- Zr(NMe2)4 adsorbed on β-Si3N4(0001) with 6.0 NH2 and 6.0 NH per nm², coverage 0.67 per nm², intact: r2SCAN+rVV10 energy cost of deforming the surface to its adsorbed geometry 0.02 eV, distortion energy of the adsorbate, E_dist,ads 0.04 eV, interaction energy between the distorted adsorbate and distorted surface -1.00 eV, nonlocal correlation contribution to the adsorption energy (dispersion) -0.59 eV
- SOCl2 adsorbed on bare anatase TiO2(101), coverage 0.86 per nm², intact: r2SCAN+rVV10 energy cost of deforming the surface to its adsorbed geometry 0.14 eV, distortion energy of the adsorbate, E_dist,ads 0.04 eV, interaction energy between the distorted adsorbate and distorted surface -1.01 eV, nonlocal correlation contribution to the adsorption energy (dispersion) -0.29 eV, ZPE change on adsorption 0.02 eV, maximum harmonic frequency of the adsorbate 1178 cm^-1
- adsorbed NH2 on alpha-cristobalite SiO2(101), 4.9 single SiOH/nm², coverage 0.61 per nm², intact: r2SCAN+rVV10 energy cost of deforming the surface to its adsorbed geometry 0.22 eV, distortion energy of the adsorbate, E_dist,ads 0.01 eV, interaction energy between the distorted adsorbate and distorted surface -0.82 eV, nonlocal correlation contribution to the adsorption energy (dispersion) -0.07 eV, ZPE change on adsorption 0.10 eV, maximum harmonic frequency of the adsorbate 3483 cm^-1
- CpH adsorbed on bare RuAl(110), coverage 1.00 per nm², intact: r2SCAN+rVV10 energy cost of deforming the surface to its adsorbed geometry 0.22 eV, distortion energy of the adsorbate, E_dist,ads 1.57 eV, interaction energy between the distorted adsorbate and distorted surface -4.05 eV, nonlocal correlation contribution to the adsorption energy (dispersion) -0.50 eV
- aniline adsorbed on bare Ir(111), coverage 0.98 per nm², intact: r2SCAN+rVV10 energy cost of deforming the surface to its adsorbed geometry 0.46 eV, distortion energy of the adsorbate, E_dist,ads 2.08 eV, interaction energy between the distorted adsorbate and distorted surface -5.46 eV, nonlocal correlation contribution to the adsorption energy (dispersion) -0.90 eV
- SiHMe3 adsorbed on amorphous HfO2 with 6.7 OH per nm², coverage 0.84 per nm², intact: r2SCAN+rVV10 (remark: one small patch, and a learned potential made the glass) energy cost of deforming the surface to its adsorbed geometry 0.06 eV, distortion energy of the adsorbate, E_dist,ads 0.05 eV, interaction energy between the distorted adsorbate and distorted surface -0.86 eV, nonlocal correlation contribution to the adsorption energy (dispersion) -0.42 eV
- Hf(NEt2)4 adsorbed on bare Ru(0001), coverage 0.63 per nm², intact: r2SCAN+rVV10 energy cost of deforming the surface to its adsorbed geometry 0.66 eV, distortion energy of the adsorbate, E_dist,ads 2.55 eV, interaction energy between the distorted adsorbate and distorted surface -6.52 eV, nonlocal correlation contribution to the adsorption energy (dispersion) -2.05 eV
- H2S adsorbed on bare hexagonal La2O3(0001), coverage 0.83 per nm², intact: r2SCAN+rVV10 (remark: at best metastable, as a reacted form is lower in r2SCAN+rVV10) energy cost of deforming the surface to its adsorbed geometry 0.03 eV, distortion energy of the adsorbate, E_dist,ads 0.01 eV, interaction energy between the distorted adsorbate and distorted surface -0.49 eV, nonlocal correlation contribution to the adsorption energy (dispersion) -0.14 eV, ZPE change on adsorption 0.06 eV, maximum harmonic frequency of the adsorbate 2457 cm^-1
- hexafluorobutadiene adsorbed on a free monolayer of h-BN, coverage 0.74 per nm², intact: r2SCAN+rVV10 energy cost of deforming the surface to its adsorbed geometry 0.00 eV, distortion energy of the adsorbate, E_dist,ads 0.06 eV, interaction energy between the distorted adsorbate and distorted surface -0.54 eV, nonlocal correlation contribution to the adsorption energy (dispersion) -0.34 eV
- atomic Cl adsorbed on bare GaN(10-10), coverage 1.01 per nm²: r2SCAN+rVV10 energy cost of deforming the surface to its adsorbed geometry 0.78 eV, interaction energy between the distorted adsorbate and distorted surface -3.73 eV, nonlocal correlation contribution to the adsorption energy (dispersion) -0.11 eV, ZPE change on adsorption 0.03 eV, maximum harmonic frequency of the adsorbate 400 cm^-1
- SiMe2(NMe2)2 adsorbed on Co(0001), with a full layer of H in fcc hollows, coverage 1.19 per nm², intact: r2SCAN+rVV10 (remark: at best metastable, as a reacted form is lower in r2SCAN+rVV10) energy cost of deforming the surface to its adsorbed geometry 0.00 eV, distortion energy of the adsorbate, E_dist,ads 0.07 eV, interaction energy between the distorted adsorbate and distorted surface -0.70 eV, nonlocal correlation contribution to the adsorption energy (dispersion) -0.56 eV
- SO2 on the fully Si–H terminated Si(111) surface, coverage 0.87 per nm², intact: r2SCAN+rVV10 energy cost of deforming the surface to its adsorbed geometry 0.01 eV, distortion energy of the adsorbate, E_dist,ads 0.00 eV, interaction energy between the distorted adsorbate and distorted surface -0.19 eV, nonlocal correlation contribution to the adsorption energy (dispersion) -0.12 eV, ZPE change on adsorption 0.02 eV, maximum harmonic frequency of the adsorbate 1353 cm^-1
- HCl adsorbed on the fluorinated α-Al2O3(0001) surface with a bridging F density of 15.3 nm⁻², coverage 0.73 per nm², intact: r2SCAN+rVV10 energy cost of deforming the surface to its adsorbed geometry 0.00 eV, distortion energy of the adsorbate, E_dist,ads 0.00 eV, interaction energy between the distorted adsorbate and distorted surface -0.15 eV, nonlocal correlation contribution to the adsorption energy (dispersion) -0.09 eV, ZPE change on adsorption 0.02 eV, maximum harmonic frequency of the adsorbate 2961 cm^-1
- HfBr4 on O-terminated TiN(111), with 1 ML O in the next-layer N sites and 1/3 of the O atoms capped by H, coverage 1.08 per nm², intact: r2SCAN+rVV10 (remark: an idealized termination) energy cost of deforming the surface to its adsorbed geometry 0.76 eV, distortion energy of the adsorbate, E_dist,ads 2.61 eV, interaction energy between the distorted adsorbate and distorted surface -4.76 eV, nonlocal correlation contribution to the adsorption energy (dispersion) -0.67 eV, ZPE change on adsorption 0.02 eV, maximum harmonic frequency of the adsorbate 232 cm^-1
- SiH3(NiPr2) adsorbed on hydroxylated wurtzite ZnO(10-10), with 3.0 terminal OH, 3.0 bridging OH and 3.0 H2O per nm², coverage 0.75 per nm², intact: r2SCAN+rVV10 (remark: at best metastable, as a reacted form is lower in r2SCAN+rVV10) energy cost of deforming the surface to its adsorbed geometry 0.05 eV, distortion energy of the adsorbate, E_dist,ads 0.04 eV, interaction energy between the distorted adsorbate and distorted surface -0.78 eV, nonlocal correlation contribution to the adsorption energy (dispersion) -0.44 eV
- HfCl4 on the bare (110) surface of rutile GeO2, coverage 0.93 per nm², intact: r2SCAN+rVV10 energy cost of deforming the surface to its adsorbed geometry 2.09 eV, distortion energy of the adsorbate, E_dist,ads 3.30 eV, interaction energy between the distorted adsorbate and distorted surface -7.70 eV, nonlocal correlation contribution to the adsorption energy (dispersion) -0.68 eV, ZPE change on adsorption 0.04 eV, maximum harmonic frequency of the adsorbate 371 cm^-1
- MeNH2 adsorbed on bare Ge(100), with buckled dimers (p(2×2)), coverage 0.78 per nm², intact: r2SCAN+rVV10 energy cost of deforming the surface to its adsorbed geometry 0.10 eV, distortion energy of the adsorbate, E_dist,ads 0.02 eV, interaction energy between the distorted adsorbate and distorted surface -1.63 eV, nonlocal correlation contribution to the adsorption energy (dispersion) -0.21 eV
- Mn(EtCp)2 adsorbed on bare Cu(111), coverage 0.67 per nm², intact: r2SCAN+rVV10 energy cost of deforming the surface to its adsorbed geometry 0.00 eV, distortion energy of the adsorbate, E_dist,ads 0.02 eV, interaction energy between the distorted adsorbate and distorted surface -1.26 eV, nonlocal correlation contribution to the adsorption energy (dispersion) -0.70 eV
- SiF2 adsorbed on the clean Si-Co-Si-terminated CoSi2(111) surface, coverage 0.91 per nm², intact: r2SCAN+rVV10 energy cost of deforming the surface to its adsorbed geometry 0.16 eV, distortion energy of the adsorbate, E_dist,ads 0.01 eV, interaction energy between the distorted adsorbate and distorted surface -2.93 eV, nonlocal correlation contribution to the adsorption energy (dispersion) -0.22 eV, ZPE change on adsorption 0.06 eV, maximum harmonic frequency of the adsorbate 911 cm^-1
- H2 adsorbed on freestanding graphene, coverage 0.77 per nm², intact: r2SCAN+rVV10 energy cost of deforming the surface to its adsorbed geometry 0.00 eV, distortion energy of the adsorbate, E_dist,ads 0.00 eV, interaction energy between the distorted adsorbate and distorted surface -0.05 eV, nonlocal correlation contribution to the adsorption energy (dispersion) -0.03 eV, ZPE change on adsorption 0.02 eV, maximum harmonic frequency of the adsorbate 4404 cm^-1
- AlMe2Cl on the clean, unpassivated AlN(10-10) surface, coverage 1.08 per nm², intact: r2SCAN+rVV10 (remark: at best metastable, as a reacted form is lower in r2SCAN+rVV10) energy cost of deforming the surface to its adsorbed geometry 0.79 eV, distortion energy of the adsorbate, E_dist,ads 2.48 eV, interaction energy between the distorted adsorbate and distorted surface -6.74 eV, nonlocal correlation contribution to the adsorption energy (dispersion) -0.41 eV
- SiH3(NMe2) adsorbed on bare α-MoO3(010), coverage 0.77 per nm², intact: r2SCAN+rVV10 (remark: the gap nearly closes, so it's sensitive to the cell and method; at best metastable, as a reacted form is lower in r2SCAN+rVV10) energy cost of deforming the surface to its adsorbed geometry 0.03 eV, distortion energy of the adsorbate, E_dist,ads 0.05 eV, interaction energy between the distorted adsorbate and distorted surface -0.60 eV, nonlocal correlation contribution to the adsorption energy (dispersion) -0.27 eV
- EtSH adsorbed on θ-TaN(0001), with a full layer of NH in the places of the next N, coverage 1.12 per nm², intact: r2SCAN+rVV10 (remark: an idealized termination) energy cost of deforming the surface to its adsorbed geometry 0.03 eV, distortion energy of the adsorbate, E_dist,ads 0.01 eV, interaction energy between the distorted adsorbate and distorted surface -0.47 eV, nonlocal correlation contribution to the adsorption energy (dispersion) -0.29 eV
- W(NtBu)2(NMe2)2 adsorbed on fluorinated β-Ga2O3(010), with 2.9 terminal F and 8.7 bridging F per nm², coverage 0.49 per nm², intact: r2SCAN+rVV10 (remark: the surface is metastable, as it has a lower form) energy cost of deforming the surface to its adsorbed geometry 1.85 eV, distortion energy of the adsorbate, E_dist,ads 1.55 eV, interaction energy between the distorted adsorbate and distorted surface -6.67 eV, nonlocal correlation contribution to the adsorption energy (dispersion) -1.02 eV